1. one O2 molecule on free-standing monolayer h-BN with a four-atom hole (one N and its three neighbours) whose 6 rim atoms each carry one H, in its physisorption well: rev-vdW-DF2 on r2SCAN+rVV10 geometries net spin moment 2 μB
2. reaction cyclo[C(CH2)CCHCHCH]* → cyclo[CCCHCHCH]* + CH2* on Si-terminated ZrSi2(021) (axes c < a < b): harmonic transition-state theory on optB88-vdW//rev-vdW-DF2 (remark: the same calculation in rev-vdW-DF2 missed its lab check on barriers; the barrier may be far too high, as the path may not begin at the reactant's lowest pose) log10 of the forward rate constant in s⁻¹ (200 °C) -0.5, log10 of the forward rate constant in s⁻¹ (300 °C) 2.0, log10 of the forward rate constant in s⁻¹ (400 °C) 3.8, log10 of the backward rate constant in s⁻¹ (300 °C, per site at unit coverages) 1.5
3. GaN, zinc incorporated on the gallium sublattice paired with zinc incorporated on the gallium sublattice (Zn<sub>Ga</sub>–Zn<sub>Ga</sub>), charge -1, spin 1/2, about Cs symmetry, nucleus: Zn with 4 N at 1.99 to 2.06 Å, part of the defect, 2.06 Å from the atom with the most spin, mean of 2 alike: DD-PBE0 on HSE06 geometries (remark: the isotropic part lacks core polarization) isotropic ⁶⁷Zn hyperfine coupling a -34.6 MHz, axial ⁶⁷Zn hyperfine coupling b (A∥ = a + 2b) 6.04 MHz
4. Ge–Sn oxidation by H<sub>2</sub>O<sub>2</sub>(aq) in GeSn modeled as the GeF<sub>3</sub>-SnH<sub>3</sub> cluster, microsolvated by 3 additional H2O, c(etchant) = 1 mol/L, oxidation in multiple steps: r2SCAN-D4/SMD//B3LYP-D4 (remark: this method missed its lab check; no saddle was found, so a constrained structure stands in for it) Gibbs energy of the first transition state relative to the separated reactants (Ge-O forms, 25 °C) 29.6 kJ/mol
5. monoclinic HfO<sub>2</sub>(001), aminated, with areal densities of 3.8 nm⁻² bridging NH<sub>2</sub> and 3.8 nm⁻² bridging OH, recoil ejection of H from the surface, 6.002 eV primary knock-on atom H, 1.39 Å deeper than the outermost atom, 1 H–O bond to the slab, directed along the normal toward vacuum, 1.06 nm² cell, 0 K, one simulation: r2SCAN molecular dynamics rise of the H (at 1.63 fs) 0.54 Å, rise of the H (at 3.59 fs) 1.05 Å, rise of the H (at 6.4 fs) 1.52 Å, rise of the H (at 13.51 fs) 2.03 Å, rise of the H (at 23.12 fs) 2.53 Å, rise of the H (at 32.08 fs) 3.03 Å
6. reaction Al(iPr-amd)(CH3)* → Al(iPr-amd)* + CH3* on Al/Cu-terminated θ-CuAl2(101), iPr-amd: N,N'-diisopropylacetamidinate: RPBE//rev-vdW-DF2 activation barrier from the adsorbed reactant 0.17 eV
7. NbC [Fm-3m], single additional Pt atom, on a C site, having kicked out the C atom: r²SCAN Bader charge of Pt -1.10 e, magnetic moment of Pt 0 μB, relaxation volume 21.9 Å³, shortest Pt-C distance 2.12 Å, shortest Pt-Nb distance 2.48 Å
8. pristine Ru(0001) slab, band of the bend of CH bonded to two C and Ru (mixed with the bend of CH bonded to two C; skeletal bend at CH bonded to two C and Ru; the 5th highest in wavenumber of 6 such; 2 modes per cell) at the reacting site before the step C5H5* + H* → CpH (earlier: CpH dissociates at a bond to H), cell area 1.0 nm²: r2SCAN+rVV10 (remark: such values missed their lab check in r2SCAN+rVV10) harmonic wavenumber of the band's lowest mode 773 cm-1, harmonic wavenumber of the band's highest mode 783 cm-1